DFT results

At the r2SCAN with spin-orbit coupling, by independent particles and with the shift to HSE06's gap, where absorption reaches 1 per μm level, rhombohedral LiBiC2O6 in R-3 (gap: HSE06, wavelength: 589, thickness: 500) (remark: by direct transitions alone, 0.09 eV above the indirect gap) shows a photon energy at α = 1 × 10⁴ cm⁻¹ including spin-orbit coupling (SOC) of 4.43 eV. According to r2SCAN with spin-orbit coupling, by independent particles and with the shift to HSE06's gap, where absorption reaches 1 per μm, Sr4Al6O12Te in I-43m (gap: HSE06, wavelength: 589, thickness: 500) has a photon energy at α = 1 × 10⁴ cm⁻¹ including spin-orbit coupling (SOC) of 3.62 eV. At the r2SCAN with spin-orbit coupling, by independent particles and with the shift to HSE06's gap, where absorption reaches 1 per μm level, dolomite CaMg(CO3)2 in R-3 (gap: HSE06, wavelength: 589, thickness: 500) (remark: by direct transitions alone, 0.47 eV above the indirect gap) shows a photon energy at α = 1 × 10⁴ cm⁻¹ including spin-orbit coupling (SOC) of 7.68 eV. At the PBE with spin-orbit coupling, by independent particles and with the shift to HSE06's gap, where absorption reaches 1 per μm level, triclinic AgNaAs2S4 in P1 (gap: HSE06, wavelength: 589, thickness: 500) (remark: by direct transitions alone, 0.10 eV above the indirect gap) shows a photon energy at α = 1 × 10⁴ cm⁻¹ including spin-orbit coupling (SOC) of 1.95 eV.